DFT-r2SCAN run on tetragonal CrB, pressure: 10 GPa finished: average DOS within approximately ±0.2 eV of the Fermi level = 0.459 states/eV per atom
DFT-HSE06 run on In2SrBa2As4 [C2/m], +1.6% isotropic strain within the (001) plane finished: volume per atom = 30.9 Å^3/atom